Task: estimate the LDA result for Cd3HgS3Se (P4/mmm).
Answer: optical reflectivity at a wavelength of 589 nm 31.28 %, index of refraction at 589 nm 3.514, index of refraction at 193 nm 1.239 and imaginary refractive index (193 nm) 1.965

Q: What does r2SCAN give for cubic C1 Mg1 Sn3 (Pm3̄m, #221)?
A: The optical reflectivity at a wavelength of 589 nm is 90.76 %, the index of refraction at 589 nm is 0.804, the imaginary refractive index (589 nm) is 5.617, the index of refraction at 193 nm is 0.379 and the imaginary refractive index (193 nm) is 1.958.

Q: What does r2SCAN give for A15 Mo₃Si (Pm3̄n, #223) (biaxially strained by -3% in the (001) plane)?
A: The optical reflectivity at a wavelength of 589 nm is 58.05 %, the index of refraction at 589 nm is 4.315, the imaginary refractive index (589 nm) is 3.590, the index of refraction at 193 nm is 1.783 and the imaginary refractive index (193 nm) is 2.655.

Q: What does rev-vdW-DF2 give for monoclinic Pd2 S6 Sn1 (C2/m, #12)?
A: The optical reflectivity at a wavelength of 589 nm is 56.60 %, the index of refraction at 589 nm is 3.719, the imaginary refractive index (589 nm) is 3.465, the index of refraction at 193 nm is 1.710 and the imaginary refractive index (193 nm) is 1.447.

Task: estimate the AM05 result for tetragonal Al2 Cu5 (I4/mmm, #139) (pressurized to 2.5 GPa).
Answer: optical reflectivity at a wavelength of 589 nm 63.31 %, index of refraction at 589 nm 1.390, imaginary refractive index (589 nm) 3.073, index of refraction at 193 nm 1.286 and imaginary refractive index (193 nm) 1.956

Q: What does r2SCAN give for monoclinic Al4 Ir3 Ti1 (P2/m, #10)?
A: The optical reflectivity at a wavelength of 589 nm is 55.75 %, the index of refraction at 589 nm is 3.970, the imaginary refractive index (589 nm) is 3.345, the index of refraction at 193 nm is 1.994 and the imaginary refractive index (193 nm) is 1.991.

Task: estimate the r2SCAN-L result for orthorhombic C1 V2 (Pbcn, #60).
Answer: optical reflectivity at a wavelength of 589 nm 57.39 %, index of refraction at 589 nm 3.607, imaginary refractive index (589 nm) 3.555, index of refraction at 193 nm 1.538 and imaginary refractive index (193 nm) 2.990

Q: What does r2SCAN-L give for La5CoSn (P4/mmm) (-3.6% biaxial strain in the (001) plane)?
A: The optical reflectivity at a wavelength of 589 nm is 59.10 %, the index of refraction at 589 nm is 2.677, the imaginary refractive index (589 nm) is 3.558, the index of refraction at 193 nm is 0.701 and the imaginary refractive index (193 nm) is 2.084.

Q: What does PBEsol give for tetragonal Co2 Cr1 N1 Pd1 (P4/mmm, #123) (+1.6% [001] uniaxial strain)?
A: The optical reflectivity at a wavelength of 589 nm is 60.01 %, the index of refraction at 589 nm is 2.987, the imaginary refractive index (589 nm) is 3.739, the index of refraction at 193 nm is 1.367 and the imaginary refractive index (193 nm) is 2.210.

Task: estimate the r2SCAN result for orthorhombic Cu1 Rh1 Zr4 (Cmmm, #65).
Answer: optical reflectivity at a wavelength of 589 nm 62.98 %, index of refraction at 589 nm 3.140, imaginary refractive index (589 nm) 4.097, index of refraction at 193 nm 1.091 and imaginary refractive index (193 nm) 2.164

Task: estimate the r2SCAN result for LaIrSbO6 (P312) (-4.5% biaxial strain in the (0001) plane, other dimensions held).
Answer: optical reflectivity at a wavelength of 589 nm 13.72 %, index of refraction at 589 nm 2.177, imaginary refractive index (589 nm) 0.008, index of refraction at 193 nm 2.900 and imaginary refractive index (193 nm) 1.070

Q: What does SCAN give for tetragonal B2 V3 (P4/mbm, #127) (biaxially strained by +1.6% in the (001) plane)?
A: The optical reflectivity at a wavelength of 589 nm is 54.06 %, the index of refraction at 589 nm is 3.617, the imaginary refractive index (589 nm) is 3.190, the index of refraction at 193 nm is 1.671 and the imaginary refractive index (193 nm) is 2.583.

Task: estimate the PBEsol result for monoclinic Al1 Ca2 Ir1 O6 (C2/m, #12) (in the Ca₂IrGaO₆ lattice) (remark: doubtful).
Answer: optical reflectivity at a wavelength of 589 nm 15.82 %, index of refraction at 589 nm 1.895, imaginary refractive index (589 nm) 0.789, index of refraction at 193 nm 2.294 and imaginary refractive index (193 nm) 0.707

Task: estimate the r2SCAN result for cubic Co3 Ti1 (Fm3̄m, #225).
Answer: optical reflectivity at a wavelength of 589 nm 56.10 %, index of refraction at 589 nm 4.146, imaginary refractive index (589 nm) 3.361, index of refraction at 193 nm 0.801 and imaginary refractive index (193 nm) 1.809

Q: What does PBEsol give for hexagonal Au1 Co7 In4 (P6̄m2, #187)?
A: The optical reflectivity at a wavelength of 589 nm is 56.78 %, the index of refraction at 589 nm is 2.379, the imaginary refractive index (589 nm) is 3.256, the index of refraction at 193 nm is 1.425 and the imaginary refractive index (193 nm) is 2.278.

Task: estimate the LAK result for tetragonal Ba2 O1 Sc2 Sn2 (I4/mmm, #139) (in the Ba₂Y₂Sn₂O lattice).
Answer: optical reflectivity at a wavelength of 589 nm 37.02 %, index of refraction at 589 nm 3.107, imaginary refractive index (589 nm) 1.693, index of refraction at 193 nm 0.951 and imaginary refractive index (193 nm) 1.660

Q: What does r2SCAN+D3(BJ) give for orthorhombic Al3 As2 B3 N4 (Amm2, #38)?
A: The optical reflectivity at a wavelength of 589 nm is 19.90 %, the index of refraction at 589 nm is 2.572, the imaginary refractive index (589 nm) is 0.289, the index of refraction at 193 nm is 2.258 and the imaginary refractive index (193 nm) is 1.714.

Q: What does MS-B86bl give for cubic Ga1 Hg1 Ir2 (Fm3̄m, #225) (remark: doubtful)?
A: The optical reflectivity at a wavelength of 589 nm is 49.69 %, the index of refraction at 589 nm is 3.017 and the imaginary refractive index (589 nm) is 2.802.

Task: estimate the r2SCAN result for cubic Fe1 O6 Sr2 Zn1 (Fm3̄m, #225) (pressurized to 3 GPa).
Answer: optical reflectivity at a wavelength of 589 nm 44.71 %, index of refraction at 589 nm 3.461, imaginary refractive index (589 nm) 2.267, index of refraction at 193 nm 1.266 and imaginary refractive index (193 nm) 0.309

Q: What does PBEsol give for hexagonal As1 Cd2 Cu2 P1 (P6̄m2, #187)?
A: The optical reflectivity at a wavelength of 589 nm is 57.43 %, the index of refraction at 589 nm is 3.337, the imaginary refractive index (589 nm) is 3.542, the index of refraction at 193 nm is 1.022 and the imaginary refractive index (193 nm) is 2.223.

Task: estimate the r2SCAN result for tetragonal Al3 Cu2 Ni1 (P4/mmm, #123) (in the Ru₂NiAl₃ lattice).
Answer: optical reflectivity at a wavelength of 589 nm 65.46 %, index of refraction at 589 nm 2.878, imaginary refractive index (589 nm) 4.277, index of refraction at 193 nm 1.190 and imaginary refractive index (193 nm) 2.235

Q: What does PBEsol give for monoclinic Al2 Ga4 N5 P1 (Cm, #8) (pressurized to 4 GPa)?
A: The optical reflectivity at a wavelength of 589 nm is 22.31 %, the index of refraction at 589 nm is 2.784, the imaginary refractive index (589 nm) is 0.129, the index of refraction at 193 nm is 2.752 and the imaginary refractive index (193 nm) is 1.923.

Task: estimate the HLE17 result for 2H-WTe2 (P63/mmc) (+1.5% uniaxial strain along [11-20]).
Answer: optical reflectivity at a wavelength of 589 nm 44.31 %, index of refraction at 589 nm 4.370, imaginary refractive index (589 nm) 1.597, index of refraction at 193 nm 1.454 and imaginary refractive index (193 nm) 1.745

Task: estimate the Hartree-Fock result for orthorhombic Al3 As1 In1 Sb3 (Amm2, #38).
Answer: optical reflectivity at a wavelength of 589 nm 15.37 %, index of refraction at 589 nm 2.290, imaginary refractive index (589 nm) 0.000, index of refraction at 193 nm 2.981 and imaginary refractive index (193 nm) 0.015